DFT results

ordered Hf0.5Zr0.5Se0.5S1.5, 2D slab by PET-MAD-S 1.6+D3(BJ) (machine-learned potential) -> enthalpy of mixing from the two-dimensional end members HfZrS4 and HfZrSe4 of the same structure type 2.536 meV/atom